Simulation summary

single N-for-O substitution in amorphous-phase In2O3, average over sites, Fermi energy at the conduction band bottom, with respect to ½N2 and ½O2
functional: HSE06 (relaxed in HSE06)
remark: a learned potential made the glass; not checked against measurements, and a related check on crystals missed
formation energy in charge state +1: 4.93 eV
formation energy in charge state 0: 4.72 eV
formation energy in charge state -1: 4.35 eV

baddeleyite-type HfO2, rhodium-on-hafnium substitution (RhHf), overall spin moment 1 μB when the defect charge is -2, 0 μB when it is -3, metastable arrangement when it is -2
functional: HISS
mass-weighted structural difference ΔQ = (Σ m_i ΔR_i²)^½ between charge states -2 and -3: 2.74 amu^½ Å
largest single-atom relaxation between charge states -2 and -3: 0.20 Å

gas-phase addition pathway from RuOF4 + CH3OH to Ru(CH3O)(OH)F4
functional: PBE0-D3(BJ)//ωB97X-D3(BJ)
remark: not checked against measurements; spin-contaminated
ΔH of reaction at 298 K: -32.9 kJ mol⁻¹

gaseous SbOCl, name: chlorooxoantimony
functional: ωB97M-V without VV10//ωB97X-D3(BJ)
remark: not checked against measurements
mean static electronic polarisability: 8.25 Å³

4H-SiC, complex of the fluorine interstitial and a silicon antisite on the carbon site (F_i–Si_C), 4H polytype, charge -1, on the C site with 4 Si at 1.88 to 1.90 Å, atom: Si with 4 Si at 2.12 to 2.18 Å and 1 F at 2.23 Å, part of the defect
functional: r²SCAN ΔSCF
remark: such values missed their lab check; the frozen core may make Si's shifts 10 to 20% too large
Si 2p core-level binding energy shift relative to the average over Si sites in the perfect crystal: -3.55 eV
initial-state Si 2p binding-energy shift with respect to the Si site average in the pristine crystal: -3.21 eV
final-state contribution to the Si 2p core-level shift relative to the average over Si sites in the perfect crystal: -0.34 eV

amorphous oxide with a metal composition of In:Ga:Zn = 3:1:1, O atom (of a hydroxyl; neighbours Zn at 2.12 Å (which has 4 O), In at 2.22 Å (6 O), In at 2.23 Å (5 O); H at 0.975 Å; 0.97 Å from the defect) at interstitial H (charge +1; as a hydroxyl; nearest metals In at 2.5 Å, Zn at 2.6 Å, In at 2.8 Å, In at 2.8 Å and Zn at 2.8 Å)
functional: HSE06 on r²SCAN geometries
remark: such values missed their lab check; a learned potential made the glass; includes a lasting rearrangement of the glass
C_Q(¹⁷O): -5.95 MHz
EFG tensor asymmetry: 0.23

HfZrO4 [P-1], Au on Zr's site, an ordered alloy
functional: DD-RSH-CAM
remark: spin-orbit coupling matters here, and is left out; less sure for a partly filled d or f shell
(+1/−1) defect level above the top of the valence band: 1.84 eV
(+1/−1) defect level below the bottom of the conduction band: 4.68 eV
(−1/−2) defect level above the top of the valence band: 3.80 eV
(−1/−2) defect level below the bottom of the conduction band: 2.71 eV
(−2/−3) defect level above the top of the valence band: 4.44 eV
(−2/−3) defect level below the bottom of the conduction band: 2.08 eV

gaseous WF6(NHMe2), name: (dimethylamine)hexafluorotungsten
functional: ωB97M-V without VV10//ωB97X-D3(BJ)
permanent dipole moment: 5.90 D

m-ZrO2, nitrogen interstitial (N_i), charge-state-specific ground-state geometry
functional: HSE06
remark: not checked against measurements
minimum eigenvalue of the elastic dipole tensor P(q = -1), electron chemical potential at the VBM (positive for a defect that expands the host): 4.0 eV
intermediate principal double-force moment of the defect (elastic dipole, positive = expansive), charge -1, Fermi level at the top of the valence band: 5.8 eV
largest principal value of the elastic dipole tensor in charge state -1 with the Fermi level at the VBM (positive for lattice expansion): 8.4 eV

product complex of the gas-phase ligand exchange Ir(MeCp)(cod) + Al(CH3)3 → Ir(CH3)(cod) + Al(MeCp)(CH3)2, singlet; cod: 1,5-cyclooctadiene
functional: ωB97X-D3(BJ)
Ir-C internuclear distance for the bond broken in going from reactants to products: 2.27 Å
MBO of the Ir–C bond that breaks in the reaction: 0.85
Al-C internuclear distance for the bond broken in going from reactants to products: 2.90 Å
MBO of the Al–C bond that breaks in the reaction: 0.09
r(Ir–C) for the bond made in the reaction: 2.08 Å
Mayer bond index of the Ir-C bond that the reaction creates: 1.02

beta-Si3N4 [P63/m, hexagonal], complex of the hydrogen interstitial and an aluminum-on-silicon substitution (H_i–Al_Si), charge 0, atom: N with 1 H at 1.06 Å, 2 Si at 1.78 Å and 1 Al at 1.92 Å, 1.1 Å from the defect
functional: r²SCAN
ground-state Bader charge of N: -2.12 e
Δq_Bader(N) relative to the pristine bulk: 0.19 e

splitting of VS(g) into atomic vanadium and atomic sulfur
functional: PBE0-D3(BJ)//ωB97X-D3(BJ)
remark: not checked against measurements; a ground state's spin is unsure
bond dissociation energy D_0: 4.71 eV

atomic B on the stepped Mo(321) surface, 1.8 B atoms per nm², energetically preferred site
functional: rev-vdW-DF2
remark: this method missed its lab check on pure metals
B chemisorption energy (gas ref. BH3 − 3/2 H2, exothermic negative): -1.28 eV

Ca-doped polar orthorhombic Hf0.5Zr0.5O2 (Pca2₁) with Ca on 3.12% of cation sites and charge-compensating vacancies on 1.56% of O sites, on a (001) polar-phase template at +1% epitaxial strain, in its own energetically favored orientation, one Zr16Hf15CaO63 quasirandom configuration
functional: r²SCAN
remark: not checked against measurements
film energy relative to the polar orthorhombic phase (Pca2_1) film: -5.5 meV per formula unit

single Pt adatom on the Ti(0001) surface
functional: PBEsol
remark: the program warned about an electronic state
distance to the closest Ti atom at the energetically most favorable site: 2.44 Å
height h at the preferred adsorption site, above the top atom of the clean surface: 1.72 Å
Hirshfeld spin moment (absolute value) of the adsorbed atom at its global-minimum adsorption site: 0.00 μ_B

fluorite-type CoSi2, V_Co-mediated Zr_Co diffusion, path: the lowest for long-range travel
functional: r²SCAN
remark: a rival form or path lies close; not checked against measurements
lowest principal value of the elastic dipole difference, saddle point minus orientation-averaged ground state (positive = expansive): -4.6 eV
middle principal value of the elastic dipole difference between the transition state and the orientational average of the ground state, positive for expansion: 4.0 eV
ΔP_max, largest principal elastic dipole of the transition state after subtracting the orientation-averaged ground-state dipole (positive for dilatation of the crystal): 8.0 eV

CCHCHCC(C)O* dissociation into CHCHCC(C)O* and C* on Ir(211)
functional: harmonic transition-state theory on RPBE//rev-vdW-DF2
log10(k_f/s⁻¹) at 200 °C: 0.3
log10(k_f/s⁻¹) at 300 °C: 2.6
log10(k_f/s⁻¹) at 400 °C: 4.2
log10 of the reverse reaction rate per site in s⁻¹ at unit coverages and 300 °C: 2.3

V-O bond breaking by H2O2(aq), without O-O scission, in V2O5 modeled as a VO(OH)2-OVO(OH)2 cluster, pathway with the entering group first bound to the metal, at 1 M etchant with 3 more explicit waters
functional: ωB97M-V/SMD//B3LYP-D4
remark: this method missed its lab check; includes the metal's uptake of water; the metal may hold too few waters; forms with a further bridge, which can be much lower, were left out
electronic energy of the third intermediate relative to the separated reactants (with the bond whole and a new group other than water on the metal): -68.5 kJ/mol
electronic energy of TS4 (H transfer) relative to the separated reactants: -38.2 kJ mol⁻¹
electronic energy of the fourth intermediate relative to the separated reactants (with the bond whole and a new group other than water on the metal): -51.1 kJ/mol
electronic energy of the fifth transition state (V–O bond breaking) relative to the isolated reactants: -36.8 kJ mol⁻¹
electronic energy change from the isolated reactants to the product complex: -58.8 kJ mol⁻¹

gas-phase dissociation AlMe2(NEtMe) → AlMe2 + NEtMe
functional: CCSD(T)//ωB97X-D3(BJ)
remark: not checked against measurements
bond dissociation energy D_0: 4.13 eV

amorphous InGaZnO4 of low density (5.24 g/cm³), O atom (bonded to 2 Ga and 1 Zn; 2.78 Å from the defect) at an O vacancy (charge 0; the missing O was bonded to 1 In, 1 Ga and 1 Zn; nearest metals Ga at 1.5 Å, In at 1.9 Å, Zn at 3.0 Å, Zn at 3.4 Å and Zn at 3.7 Å)
functional: LAK on r²SCAN geometries
remark: such values missed their lab check; a learned potential made the glass
C_Q(¹⁷O): 5.00 MHz

one CO2 molecule on free-standing monolayer h-BN with a triangular nine-atom hole (six B and three N) whose 9 rim atoms each carry one H
functional: rev-vdW-DF2 on r²SCAN+rVV10 geometries
remark: r2SCAN+rVV10 missed its lab check on the few such cases measured; partly strain, at r2SCAN+rVV10's lattice constant
permeation barrier height E(TS) − E(physisorbed): 0.209 eV

MnP-type NiSi [Pnma], r2SCAN structure, axes b < a < c
functional: PBEsol + Boltzmann transport with a constant relaxation time
remark: the same calculation in r2SCAN missed its lab check on Hall coefficients for a constant mean free path
ordinary Hall coefficient R_0 at 295 K in a weak field parallel to a (negative for electron-like carriers): 0.928 ×10⁻¹⁰ m³/C
ordinary low-field Hall coefficient R_H for B ∥ b at 295 K (negative for electrons): -2.89 ×10⁻¹⁰ m³/C
weak-field ordinary Hall constant at 295 K for a c-axis field (positive if hole-like): 1.12 ×10⁻¹⁰ m³/C
ordinary Hall coefficient R_0 in the weak-field limit at 295 K, averaged over directions (negative for electron-like carriers): -0.279 ×10⁻¹⁰ m³/C

near-interfacial V_O defect with one H atom added, a-Al2O3 on a-SiO2, at a depth of 0.6 Å in amorphous Al2O3 from interface 1
functional: HSE06
remark: one site in one model; a metastable level; the passivant doesn't stay bonded at the defect; includes a wider rearrangement of the stack; an unsure charge correction; its depth differs with its charge; this method missed its lab check
Fermi level above the amorphous Al2O3 VBM at which charge states +3 and +2 have equal formation energy: 4.33 eV

clean (110) surface of tungsten, reaction Hf(NMe2)4 → C8H23HfN4* + H* (by C-H scission; Hf(NMe2)4 = tetrakis(dimethylamido)hafnium) at a full inhibitor layer of diethyl sulfide (bound by Et2S → C2H5S* + C2H5*; 2.7 per nm²), less one molecule per cell,, surface cell area 1.48 nm², p = 10 Pa
functional: transition-state theory on r²SCAN+rVV10
remark: not checked against measurements; an unconfirmed saddle; assumes that the H is carried off; the inhibitors move aside, over an unknown barrier; with estimated vibrations
base-10 logarithm of the per-site net rate in s⁻¹ at 150 °C, assuming no competing reactions: -0.5
base-10 logarithm of the per-site net rate in s⁻¹ at 250 °C, assuming no competing reactions: -1.7
base-10 logarithm of the per-site net rate in s⁻¹ at 350 °C, assuming no competing reactions: -2.5

NbLiO3 [R3c, rhombohedral], LiNbO3 structure, sheared on the (0001) plane in the [2-1-10] direction, all other stresses zero
functional: RPBE
remark: the same calculation in r2SCAN missed its lab check
τ_ideal (true shear stress, first peak): 2.68 GPa

Mg-doped polar orthorhombic Hf0.5Zr0.5O2 (Pca2₁) with Mg on 6.25% of cation sites and charge-compensating vacancies on 3.12% of O sites, (001) film, -2% biaxial strain, Hf15Zr15Mg2O62 SQS cell, single domain, axis 1 = long axis, axis 3 ∥ P (fluorite reference)
functional: LDA
remark: not checked against measurements
elastic modulus C11: 380 GPa
elastic modulus C22: 409 GPa
elastic modulus C33: 423 GPa
elastic modulus C23: 162 GPa
elastic modulus C13: 122 GPa
elastic modulus C12: 201 GPa

amorphous In-Ga-Zn oxide (In:Ga:Zn = 1:3:6), Ga atom (neighbours O at 1.82, 1.86, 1.88 and 1.91 Å; nearest metal Ga at 2.97 Å; 5.14 Å from the defect) at an O vacancy holding one H (charge 0; as H on metal; the missing O was bonded to 2 Ga and 2 Zn; nearest metals Zn at 1.8 Å, Zn at 2.2 Å, Ga at 2.7 Å, Ga at 3.1 Å and Ga at 3.4 Å)
functional: LAK on r²SCAN geometries
remark: a learned potential made the glass; this form is never the stable one in HSE06
s-projected atomic spin population (PAW sphere): 0.002 electrons
p component of the local spin magnetization in the PAW sphere: 0.001 electrons
spin-up minus spin-down d occupation in the atom's PAW sphere: 0.001 electrons

Cu occupying a single Al vacancy 5.5 Å below the γ-TiAl(110) surface with Al termination, reference cell for Miller indices: 4 atoms
functional: RPBE on rescaled rev-vdW-DF2 geometries
remark: the same calculation in rev-vdW-DF2 missed its lab check on pure metals
substitutional energy of Cu at the Al site (μ_Cu and μ_Al from the pure solids): 0.68 eV

one In atom on free-standing monolayer 1H-MoTe2 with two Te vacancies, one in each face and as close as they can be, at the transition state for passing through
functional: r²SCAN+rVV10
remark: the top is a crossing of two electronic states
perpendicular distance from the mid-plane of the sheet: 1.04 Å
Bader charge of In: 0.21 e
Hirshfeld moment on In: 0.28 μ_B
net spin moment: 3 μ_B
minimum In–Mo distance: 2.68 Å
energy cost of deforming the sheet: 2.52 eV

amorphous oxide with a metal composition of In:Ga:Zn = 2:1:2, O atom (bonded to 2 In and 1 Ga; to 2 In, 1 Ga and 1 Zn without the defect; 2.78 Å from the defect) at an O vacancy holding one H (charge +1; as H on metal; the missing O was bonded to 3 In and 1 Ga; nearest metals Ga at 1.9 Å, In at 2.2 Å, In at 2.4 Å, In at 2.5 Å and Ga at 3.4 Å)
functional: LAK on r²SCAN geometries
remark: such values missed their lab check; a learned potential made the glass
C_Q(¹⁷O): 3.36 MHz

gas-phase dissociative electron attachment e⁻ + In(NHMe) → In + NHMe⁻
functional: PBE0-D3(BJ)//ωB97X-D3(BJ)
remark: not checked against measurements
thermochemical threshold at 0 K: 2.31 eV

amorphous Ga-Zn oxide (Ga:Zn = 1:5), O atom (bonded to 4 Zn at 1.92 to 2.18 Å), defect-free, quenched sample 2
functional: r²SCAN
remark: such values missed their lab check; a learned potential made the glass
C_Q(¹⁷O): -1.82 MHz
EFG tensor asymmetry: 0.62